Simulation summary

| formula | symmetry | case | theory | remark | isotropic ²⁹Si hyperfine coupling a [MHz] | axial ²⁹Si hyperfine coupling b (A∥ = a + 2b) [MHz] |
|---|---|---|---|---|---|---|
| HfSiO4 | I4_1/amd, no. 141 | substitutional Ni on the Hf site, charge 0, spin 1, about C1 symmetry, nucleus: Si with 4 O at 1.61 to 1.64 Å, 3.58 Å from the atom with the most spin | DD-PBE0 on HSE06 geometries | the isotropic part lacks core polarization | -5.24 | -0.74 |
| Si | - | substitutional Au impurity next to a substitutional S impurity, charge +1, spin 1, about C3v symmetry, nucleus: Si with 4 Si at 2.35 to 2.36 Å, 7.7 Å from the atom with the most spin, mean of 6 alike | PBEsol on HSE06 geometries | the ground state is unsure; the isotropic part lacks core polarization | -3.53 | -1.19 |
| α-quartz SiO2 | - | substitutional Mg on the Si site next to an interstitial Na atom, charge 0, spin 1/2, about C1 symmetry, nucleus: Si with 4 O at 1.60 to 1.62 Å, 3.47 Å from the atom with the most spin | PBEsol on HSE06 geometries | the isotropic part lacks core polarization | 14.3 | -0.92 |
| C | Fd-3m, no. 227 | Si–vacancy pair, charge 0, spin 1, about D3d symmetry, nucleus: Si with 6 C at 1.98 to 1.99 Å, part of the defect, 1.98 Å from the atom with the most spin | HSE06 | the isotropic part lacks core polarization | 94.9 | -1.67 |